{"compound": "As1 Mg1 P1 Si1", "space_group": "I212121", "method": "SOGGA", "electron effective mass [m0]": 0.34}
{"compound": "Al3 As1 Sb2", "space_group": "Imm2", "method": "LDA", "electron effective mass [m0]": 0.36}